DFT results

LiZr3In4 (space group No. 139) / r2SCAN+rVV10 / incompressibility: 90 GPa
Sc4CoNi2 (space group No. 166), (0001) surface plane / r2SCAN / surface energy γ: 0.96 J m-2
Ta5Se2 (space group No. 139) / vdW-DF-cx / net magnetization: 0.00 μB/atom
Sc3AlN2 (space group No. 194) / Boltzmann equation in r2SCAN / ratio of coherence conductivity κ_c to total lattice thermal conductivity κ_L at 300 K (BTE with the r2SCAN functional): 2.12 % / mean relative phonon linewidth at 300 K (BTE, r2SCAN): 2.13 %
InSnTe2 (space group No. 166) / r2SCAN / electron-phonon resistivity at 300 K: 59.6 micro-ohm cm
C15 lanthanum dialuminide / r2SCAN / density: 4.76 g/cm^3 / ΔE vs. competing phases: -66 meV/atom / cohesion energy: 4.25 eV/atom / DOS at the Fermi level: 0.62 per eV per atom [expt.: density = 4.74 g/cm³ (X-ray density)]
Nd2Pt8Si (space group No. 38) / r2SCAN / incompressibility: 182 GPa
Li3IrIn4 (space group I4/mmm), (114) surface / r2SCAN+rVV10 / workfunction: 3.64 eV